compound & space group & theory & result \\
\hline
La$_{2}$RhIn$_{8}$ & P4/mmm, #123 & DFT (r2SCAN) & computed band gap 0.0 eV \\
Cu$_{2}$AgAu$_{6}$ & C2/m, #12 & DFT (r2SCAN) & electrons per atom (filled shells, Cu 3d) 9.8; band centre from the Fermi level (filled shells, Cu 3d) -2.33 eV; electrons per atom (filled shells, Ag 4d) 9.9; band centre from the Fermi level (filled shells, Ag 4d) -4.76 eV; electrons per atom (filled shells, Au 5d) 9.8; band centre from the Fermi level (filled shells, Au 5d) -4.50 eV \\
RbKTeO3 & P-3 & DFT (r2SCAN) & electrons per atom (filled shells, Te 5p) 2.1; band centre from the valence band top (filled shells, Te 5p) -3.48 eV; electrons per atom (filled shells, O 2p) 5.1; band centre from the valence band top (filled shells, O 2p) -1.55 eV \\
Gd$_{3}$NbO$_{7}$ & Pc, #7 & hybrid DFT (HSE06) & computed least direct gap 4.52 eV \\